We ran r2SCAN on C on Ge's site next to In on Ge's site in diamond-cubic Ge (space group Fd-3m) (at the measured lattice, charge -1, atom: C with 3 Ge at 2.05 to 2.06 Å and 1 In at 2.27 Å, part of the defect) and found that its ground-state Bader charge of C is -1.23 e.

When P on Se's site in rock-salt PbSe (space group Fm-3m) is calculated with HSE06 (remark: this method missed its lab check), the highest stable charge state is 0.00 e and the minimum stable charge state is -1 e.

When the reaction O-Mn(EtCp)* + H2O → O-Mn(OH)* + EtCpH (co-reactant's ligand exchange; following O-H* + Mn(EtCp)2 → O-Mn(EtCp)* + EtCpH; the grafted Mn is bonded to one O and one OH of the surface) on α-cristobalite SiO2(101) with 4.9 single silanols per nm² (1.63 nm² cell) is calculated with r²SCAN+rVV10 (remark: not checked against measurements), the pre-reaction adsorption energy, negative when bound is -0.79 eV, the energy change on going from the separated reactants to the separated products is 0.10 eV, the reaction energy from separated reactants to adsorbed products, before desorption is -0.70 eV and the ΔE_des of the gaseous product is 0.80 eV.

We ran r2SCAN on vacancy-assisted rhodium migration in NiSi2 (space group Fm-3m) (on Ni's site, paired with a vacancy of Ni) and found that its Bader charge of Rh in the lowest-energy configuration is -1.50 e, its μ(Rh) in the lowest-energy state is 0 μB, its relaxation volume in the lowest-energy state is -0.8 Å^3 and its closest Rh-Si contact in the lowest-energy structure is 2.41 Å.

When the gas-phase dissociative ionization e⁻ + W(CO)4(NCMe) → W(CO)3(NCMe) + CO⁺ + 2 e⁻ (NCMe: acetonitrile) is calculated with ωB97M-V//ωB97X-D3(BJ) (remark: not checked against measurements), the thermodynamic energy threshold E_thr at 0 K is 16.08 eV.

When the first intermediate in the aqueous cleavage of the Si-N bond of Si(NHSiH3)2(NH2)-NH2 (a cluster model of silicon nitride) by F⁻ with NH4⁺ (3 further explicit waters, etchant at 1 mol/L, its parts already together, associative path; at this point: adduct) is calculated with ωB97M-V/SMD//B3LYP-D4, the Si–N(leaving group) Wiberg bond index is 0.73, the IAO atomic charge at the Si centre is 1.75 e, the IAO charge on the leaving N is -1.00 e and the Wiberg bond index of the newly formed Si–F bond is 0.44.

We ran rev-vdW-DF2 on the reaction AlCl3* → AlCl2* + Cl* on Al-terminated θ-CuAl2(001) precovered with 2.2 dmap per nm² (1.83 nm² cell, dmap: 1-dimethylamino-2-propoxide) (remark: this method missed its lab check on clean surfaces' barriers; the surface itself rearranges; the layer rearranges into a higher form than its reference, and a lower one may exist) and found that its activation energy from the adsorbed reactant is 0.56 eV.

We ran one-shot HSE06 on r²SCAN+rVV10 orbitals and geometries on a free-standing (101) slab of tetragonal (P42/nmc) Hf0.5Zr0.5O2 with 6 cation layers (indexed on a 3.6 × 3.6 × 5.2 Å cell, Hf and Zr in alternate planes, bare, doped with 1 Ce for Hf per 45 Å² cell, dopants in the outermost cation layer) (remark: the same calculation in r2SCAN+rVV10 missed its lab check) and found that its Ce segregation energy relative to the film center, negative when favorable is -1.011 eV per Ce.

When Rh(acac)(COD) + SiCl4 → Rh(COD)Cl + SiCl3OC(CH3)(CHC(CH3)(O)) (gas phase) (acac: acetylacetonate, cod: 1,5-cyclooctadiene) is calculated with ωB97M-V//ωB97X-D3(BJ), the Eckart transmission coefficient for the highest-energy transition state at 100 °C is 1, the Eckart transmission coefficient for the highest-energy transition state at 200 °C is 1, the Eckart transmission coefficient for the highest-energy transition state at 300 °C is 1 and the Eckart transmission coefficient for the highest-energy transition state at 400 °C is 1.

When O migration by the interstitial mechanism in Nb4N3 (space group I4/mmm) (at rest O takes a site of N and pushes that atom out, in the fastest direction, within the (001) plane, under 1 bar each of H2O and H2, as if the solution stayed dilute and no compound formed) is calculated with PBEsol + harmonic transition-state theory on rescaled r²SCAN geometries and vibrations (remark: not checked against measurements; the lowest interstitial has a host atom off its site, which may take a high barrier to reach; in the undisturbed crystal it would dissolve less, bind to vacancies more strongly and perhaps move faster; one saddle of the network is mostly a move of host atoms, with an assumed prefactor; a lower path may have been missed; reaching this path from the most stable site may cost more; beyond the dilute limit, so only a formal value), the base-10 logarithm of the permeability in atoms per meter per second at 100 °C is -23.4, the base-10 logarithm of the permeability in atoms per meter per second at 400 °C is -3.8 and the base-10 logarithm of the permeability in atoms per meter per second at 800 °C is 5.5.

When heavily Zn-doped InAlP2 (P-4m2) with 6.25% substitution on the Al sublattice (6.8×10²⁰ cm⁻³) (ordered alloy, periodic array of neutral dopants, at the undoped r2SCAN lattice, no spin-orbit coupling) is calculated with HSE06 on r²SCAN geometries (remark: not checked against measurements), the Fermi energy measured down from the top of the valence band in the dopant-free host with as many holes and a uniform neutralizing background is 0.233 eV.

We ran r²SCAN+rVV10 on a neutral Sb atom on N's site in clean Al-adatom-reconstructed AlN(0001)-2×2 (1.00 nm² cell) and found that its Hirshfeld charge of the Sb atom (in the sixth atomic layer) is -0.10 e.

We ran r²SCAN on PBEsol geometries on randomly placed Al vacancies in Al2La (space group Fd-3m) (5.9 per 100 lattice sites, or 9% of the Al sites) and found that its density of states at the Fermi level is 0.51 states/(eV atom).

We ran HISS on the (C_Si–V_N) defect complex in β-Si3N4 (on the N site with 3 Si neighbours at a mean 1.74 Å, net spin 0 μB at charge -1 and 1 μB at charge -2, in a metastable form at charge -1) (remark: such values missed their lab check) and found that its PL FWHM (0 K, electron capture, initial charge -1) is 0.68 eV and its 0 K emission peak width (FWHM) for capture of a VBM hole by the -2 charge state is 0.68 eV.

We ran r²SCAN+rVV10//rev-vdW-DF2 on the reaction Ir(EtCp)(chd)* → Ir(EtCp)* + chd* on Ir(211) precovered with 7.7 CO per nm² (1.82 nm² cell, chd: 1,3-cyclohexadiene) (remark: the same calculation in rev-vdW-DF2 missed its lab check on clean surfaces' barriers; the barrier may be far too high, as the path may not begin at the reactant's lowest pose; the saddle has no imaginary mode on a rigid slab; the clean surface's value is doubtful) and found that its change in apparent activation energy relative to the clean surface, both measured from the gas phase is 3.43 eV.

When an O vacancy near the SiO2 interface on the polar faces of 4H-SiC (model 3) (3.8 Å into the amorphous SiO2 from interface 1, the Si face, (0001), of 4H-SiC against SiO2, at a site bonded to 2 Si, Fermi level at the VBM of 4H-SiC, against O2 molecules) is calculated with r2SCAN (remark: one site in one model; not checked against measurements), the formation energy of the defect with charge q = 0 is 5.74 eV.

We ran r2SCAN on an In atom (bonded to 6 O; 3.72 Å from the defect) at an O vacancy (charge 0; the missing O was bonded to 2 In and 2 Ga; nearest metals Ga at 1.6 Å, Ga at 1.7 Å, In at 2.6 Å, In at 2.8 Å and Ga at 3.4 Å) in amorphous indium-gallium oxide (2:1 In:Ga) (remark: such values missed their lab check, which had only other elements; a learned potential made the glass; includes a lasting rearrangement of the glass) and found that its ¹¹⁵In nuclear quadrupole coupling constant (C_Q) is 186 MHz and its electric-field-gradient (EFG) asymmetry η is 0.52.

When a freestanding [110]-oriented nanowire, 1.01 nm in diameter, of ScAl (space group Pm-3m) (20 atoms per repeat, as Al10Sc10) is calculated with RPBE on rescaled r²SCAN geometries (remark: not checked against measurements), the formation energy per atom relative to the parent bulk crystal at 0 K is 0.659 eV atom⁻¹ and the excess energy per unit nominal surface area at 0 K is 1.36 J m⁻².

We ran optB88-vdW//rev-vdW-DF2 on the reaction Ru(C2H5)Cp(CO)2* → Ru(C2H5)Cp(CO)* + CO* on Ru(10-15) precovered with 8.9 CO per nm² (1.69 nm² cell) (remark: the same calculation in rev-vdW-DF2 missed its lab check on clean surfaces' barriers) and found that its activation energy from the adsorbed reactant is 0.66 eV.

When Zn_i diffusion in Ti (space group P63/mmc) is calculated with r2SCAN (remark: not checked against measurements), the solution energy at the highest saddle point, relative to bulk Zn is 2.42 eV and the true interstitial energy above the ground-state configuration on a host lattice site is 0.42 eV.

When a Fe_V center in V2N (space group P-31m) (rich limits set by the pure elements or spontaneous vacancies, ignoring other compounds) is calculated with optB86b-vdW on r²SCAN geometries (remark: not checked against measurements), the solution energy of Fe under V-rich conditions, relative to bulk Fe is 1.68 eV and the solution energy of Fe under N-rich conditions, relative to bulk Fe is 0.03 eV.

When Y on La's site next to Zr on La's site in hexagonal La2O3 (space group P-3m1) (charge -1, atom: O with 1 Zr at 2.16 Å, 1 Y at 2.21 Å and 2 La at 2.42 Å, 2.2 Å from the defect) is calculated with r²SCAN ΔSCF (remark: such values missed their lab check), the oxygen 1s core-electron binding energy minus its value at the same site in the defect-free lattice is -0.03 eV, the ΔE_B(O 1s) relative to the perfect-crystal O site average is 0.10 eV, the initial-state contribution to the O 1s core-level shift relative to the same site in the perfect crystal is -0.02 eV and the screening contribution to the O 1s binding-energy shift with respect to the corresponding site in the pristine crystal is -0.01 eV.

We ran ωB97M-V//r²SCAN+rVV10 on the ligand transfer F* + HBr → Br* + HF, which hands Br to a top Hf atom (originally bonded to 6 F) on amorphous HfF4 (1.39 nm² cell) (remark: not checked against measurements; one site of one small amorphous model) and found that its binding energy of the reactant on the surface before reaction (negative if bound) is -0.46 eV, its energy change of reaction, separated reactants to products after desorption is 0.17 eV, its reaction energy from the separated reactants to the adsorbed products, before desorption is -0.37 eV and its energy change on desorption of the gaseous product is 0.54 eV.

When an ordered monolayer of the carboxylic acid C13H23F3O2 (R-COOH → RCOO* + ½ H2, R = 12,12,12-trifluorododecyl) on clean Al(111) (4.15 molecules per nm², 2 per cell) is calculated with rev-vdW-DF2 (remark: this kind of calculation missed its lab check), the monolayer thickness (top atom of the uncoated surface to top atom of the molecules, excluding H) is 15.3 Å.

When bulk BP (F-43m) in which 1.56% of the phosphorus sites are occupied by germanium (impurity density 6.7×10²⁰ cm⁻³) (periodic array of neutral dopants, at the undoped r2SCAN lattice, no spin-orbit coupling) is calculated with r2SCAN (remark: not checked against measurements), the free-hole count per dopant is 1.

We ran r2SCAN on an Rh atom inserted into amorphous GeO2 (charge -1, mean over cells' lowest sites) (remark: this method missed its lab check; a learned potential made the glass) and found that its nearest-neighbour distance from Rh is 1.98 Å.

We ran ωB97M-V/SMD//B3LYP-D4 on wet-chemical Ge-Si bond oxidation in SiGe (GeH2(OH)-SiH3 cluster) by aqueous H2O2 containing HF (3 further explicit waters, etchant at 1 mol/L, its parts already together, multistep oxidation) (remark: this method missed its lab check) and found that its electronic energy of the reactant complex relative to the isolated reactants is -32.6 kJ/mol, its bond-intact intermediate electronic energy relative to separated reactants is -35.3 kJ/mol, its electronic energy of the second transition state relative to the separated reactants (Ge-O forms, Si-O forms, Ge-Si breaks, O-O breaks and 2 H transfers) is 29.1 kJ/mol and its E_elec(PC) rel. to isolated reactants is -490.9 kJ/mol.

We ran r²SCAN+rVV10 on layered hexagonal AlN with Si donors on 6.25% of the cation sublattice and compensating metal-site vacancies on 2.08% of it, flat layers imposed (clamped to the wurtzite phase's (0001) plane at +3% biaxial strain, one quasi-random Al44Si3N48 cell) and found that its mean Bader charge on Al atoms is 2.53 e, its mean Bader charge on Si atoms is 3.18 e and its mean Bader charge on N atoms is -2.52 e.

We ran optB86b-vdW on r²SCAN geometries on Bi migration by the vacancy mechanism in ZrN (space group Fm-3m) (on N's site, paired with a vacancy of N) (remark: not checked against measurements) and found that its binding energy of the solute–vacancy pair (positive values mean binding) is 0.22 eV.

We ran r²SCAN+rVV10 on non-polar orthorhombic (Pbcn) Hf0.5Zr0.5O2 with Ba on 6.25% of the cation sites and Nb on 12.5% of the cation sites (stress-free, one quasi-random Hf13Zr13Nb4Ba2O64 cell) and found that its mean Bader charge on Nb atoms is 2.88 e, its mean Bader charge on Hf atoms is 2.73 e, its mean Bader charge on Zr atoms is 2.69 e, its mean Bader charge on Ba atoms is 1.57 e and its mean Bader charge on O atoms is -1.33 e.

When a surface Ti atom (bonded to 5 N, and to C of the adsorbate; 0.1 Å below the adsorbate-free surface's top heavy atom; one of 2 alike) beside intact adsorbed BMe3 on bare TiN(100) (coverage 0.86 per nm²) is calculated with r²SCAN on r²SCAN+rVV10 geometries, the ground-state Bader charge of Ti is 1.82 e, the Bader charge on core-ionised Ti, counting the hole's positive charge is 1.45 e and the range of initial-state Ti 2p3/2 core-level shifts among like atoms (max − min) is 0.07 eV.

We ran r2SCAN on decohesion at a (111) layer of hafnium atoms substituting for cobalt in CoSi2 (space group Fm-3m) (fluorite-type structure, 2.05 Hf per nm² or 1 per 4 primitive cells of the plane, neutral cell, cut between atomic planes 1.53 Å apart, with Si outermost on both sides) (remark: not checked against measurements) and found that its segregation energy per Hf atom from the bulk to the relaxed fracture surface (negative for an embrittler) is -1.77 eV, its relative change in relaxed work of separation with respect to the pure crystal is -17.3 % and its energy per unit cross-sectional area to cleave into two relaxed surfaces is 2.78 J m⁻².